Calculated properties

According to PBEsol ΔSCF on r2SCAN+rVV10 geometries, a surface O atom (bonded to 3 La, and to N of the adsorbate; 0.6 Å above the adsorbate-free surface's top heavy atom) beside reacted NF3 (split into NO (with O from the slab, on La and O) and 3 × F (on La)) on bare hexagonal La2O3(0001) (coverage 0.83 per nm²) (remark: its lab check passed, but had no case like this; other products may be lower; a little less sure, as it converged slowly) has a core-level O 1s binding energy (from the vacuum level of the adsorbate-free surface, calibrated to one measured line) of 536.89 eV.

According to r2SCAN ΔSCF on r2SCAN+rVV10 geometries, an O atom (in C5MoO5; bonded to C, and to 3 Ta of the surface; one of 3 alike) of the adsorbed product of the step Mo(CO)6 → Mo(CO)5* + CO* on bare Ta(110) (coverage 0.81 per nm²) (remark: its lab check passed, but had no case like this; the product may have lower forms) has a core-level O 1s binding energy (from the Fermi level, calibrated to one measured line) of 532.09 eV.

According to PBEsol ΔSCF on r2SCAN+rVV10 geometries, a surface O atom (bonded to H and Zr, and to Si of the adsorbate; 0.9 Å above the adsorbate-free surface's top heavy atom) beside intact adsorbed SiCl4 on hydroxylated monoclinic ZrO2(-111), with 4.5 bridging OH per nm² (coverage 0.75 per nm²) (remark: its lab check passed, but had no case like this; partly dissociated, with a bond stretched by over 18%; a bond of the surface opens) has a core-level O 1s binding energy (from the vacuum level of the adsorbate-free surface, calibrated to one measured line) of 537.27 eV and a core-level O 1s binding-energy shift (relative to the substrate's own line) of 2.44 eV.

At the PBEsol ΔSCF on r2SCAN+rVV10 geometries level, an O atom (in Cl2OV; bonded to V, and to Hf of the surface) of the adsorbed product of the step O-H* + VOCl3 → O-VOCl2* + HCl on OH-terminated m-HfO₂(1̄11) (terminal OH: 2.3 nm⁻², bridging OH: 2.3 nm⁻²) (surface coverage 0.76 nm⁻²) (remark: its lab check passed, but had no case like this; the product may have lower forms) shows a core-level O 1s binding energy (from the vacuum level of the adsorbate-free surface, calibrated to one measured line) of 535.85 eV and a core-level O 1s binding-energy shift (relative to the substrate's own line) of 0.50 eV.

At the HSE06 ΔSCF on r2SCAN+rVV10 geometries level, a surface O atom (bonded to O and 3 Al; 3.6 Å below the adsorbate-free surface's top heavy atom) beside reacted F2 (split into 2 × F (on Al)) on a-Al₂O₃ with F coverage of 7.2 nm⁻² (surface coverage 0.90 nm⁻²) (remark: its lab check passed, but had no case like this; one small patch, and a learned potential made the glass; the surface is metastable, as it has a lower form; other products may be lower; less sure, as electrons probably drifted into a level that the hole pulls down) shows a core-level O 1s binding energy (from the vacuum level of the adsorbate-free surface, calibrated to one measured line) of 539.54 eV and a core-level O 1s binding-energy shift (relative to the substrate's own line) of 1.82 eV.

At the r2SCAN ΔSCF on r2SCAN+rVV10 geometries level, a surface O atom (bonded to Si, and to Zn of the adsorbate; 0.3 Å below the adsorbate-free surface's top heavy atom) beside the adsorbed product of the step O-ZnMe* + H → O-Zn(CH2)* + H2 (earlier: ZnMe2 binds at O-H and loses Me as CH4) on α-cristobalite SiO₂ (101) with silanol number αOH = 4.9 nm⁻² (single silanols) (surface coverage 0.61 nm⁻²) (remark: its lab check passed, but had no case like this; the product may have lower forms) shows a core-level O 1s binding energy (from the vacuum level of the adsorbate-free surface, calibrated to one measured line) of 536.73 eV, a core-level O 1s binding-energy shift (relative to the substrate's own line) of -1.24 eV, an initial-state part of the O 1s shift (relative to the substrate's own line) of -0.78 eV and a final-state (screening) part of the O 1s shift (relative to the substrate's own line) of -0.46 eV.

At the HSE06 ΔSCF on r2SCAN+rVV10 geometries level, a surface O atom (bonded to H and Zn, and to In of the adsorbate; donating an H bond to O; 0.6 Å above the adsorbate-free surface's top heavy atom) beside the adsorbed product of the step O-InEt2* + H2O → O-InEt(OH)* + C2H6 (earlier: InEt3 binds at O-H and loses Et as C2H6) on hydroxylated wurtzite ZnO(0001) surface with 5.6 OH per nm² in bridge sites (surface coverage 0.92 nm⁻²) (remark: its lab check passed, but had no case like this; the slab has an unscreened polarization field; the slab's own field lowers the top's lines by roughly 0.2 eV against the substrate's; the product may have lower forms) shows a core-level O 1s binding energy (from the vacuum level of the adsorbate-free surface, calibrated to one measured line) of 534.45 eV and a core-level O 1s binding-energy shift (relative to the substrate's own line) of 1.34 eV.

At the r2SCAN ΔSCF on r2SCAN+rVV10 geometries level, a surface O atom (bonded to H and 3 Mg, and to Zr of the adsorbate; donating an H bond to Cl; 0.2 Å above the adsorbate-free surface's top heavy atom; one of 3 alike) beside intact adsorbed ZrCl4 on hydroxylated (111)-oriented MgO slab with 13.1 bridged OH groups per nm² (surface coverage 1.09 nm⁻²) (remark: its lab check passed, but had no case like this) shows a core-level O 1s binding energy (from the vacuum level of the adsorbate-free surface, calibrated to one measured line) of 534.33 eV, a core-level O 1s binding-energy shift (relative to the substrate's own line) of 2.10 eV, an initial-state part of the O 1s shift (relative to the substrate's own line) of 1.86 eV and a final-state (screening) part of the O 1s shift (relative to the substrate's own line) of 0.24 eV.

At the HSE06 ΔSCF on r2SCAN+rVV10 geometries level, a surface O atom (bonded to H, and to Zn of the adsorbate; 0.7 Å below the adsorbate-free surface's top heavy atom) beside reacted ZnEt2 (split into C2H6OZn (with OH from the slab, on O) and C2H5 (on Ge)) on (2×1)-reconstructed Ge(100) surface with one Ge–OH and one Ge–H per dimer, all Ge–OH on the same side of the row (surface coverage 0.78 nm⁻²) (remark: its lab check passed, but had no case like this; other products may be lower) shows a core-level O 1s binding energy (from the vacuum level of the adsorbate-free surface, calibrated to one measured line) of 535.15 eV.

At the r2SCAN ΔSCF on r2SCAN+rVV10 geometries level, a surface O atom (bonded to H and In, and to Sn of the adsorbate; donating an H bond to O; 0.2 Å above the adsorbate-free surface's top heavy atom) beside the adsorbed product of the step O-Sn(OMe)3* + H2O → O-Sn(OH)(OMe)2* + MeOH (earlier: Sn(OMe)4 monomer binds at O-H and loses OMe as MeOH) on amorphous InGaZnO4 with 6.9 OH per nm² (coverage 0.86 per nm²) (remark: its lab check passed, but had no case like this; one small patch, and a learned potential made the glass; the surface is metastable, as it has a lower form; the product may have lower forms) shows a core-level O 1s binding energy (from the vacuum level of the adsorbate-free surface, calibrated to one measured line) of 536.09 eV, a core-level O 1s binding-energy shift (relative to the substrate's own line) of 1.55 eV, an initial-state part of the O 1s shift (relative to the substrate's own line) of 0.66 eV and a final-state (screening) part of the O 1s shift (relative to the substrate's own line) of 0.89 eV.

According to r2SCAN ΔSCF on r2SCAN+rVV10 geometries, a surface O atom (bonded to 2 Ta; 1.9 Å below the adsorbate-free surface's top heavy atom) beside the adsorbed product of the step O-H* + O-Ti(NMe2)3* → (O)2Ti(NMe2)2* + HNMe2 (earlier: Ti(NMe2)4 binds at O-H and loses NMe2 as HNMe2) on am-Ta₂O₅ with a surface OH concentration of 4.7 per nm² (surface coverage 0.79 nm⁻²) (remark: its lab check passed, but had no case like this; one small patch, and a learned potential made the glass; the surface is metastable, as it has a lower form; the product may have lower forms) has a core-level O 1s binding energy (from the vacuum level of the adsorbate-free surface, calibrated to one measured line) of 534.94 eV, a core-level O 1s binding-energy shift (relative to the substrate's own line) of -0.29 eV, an initial-state part of the O 1s shift (relative to the substrate's own line) of -0.33 eV and a final-state (screening) part of the O 1s shift (relative to the substrate's own line) of 0.04 eV.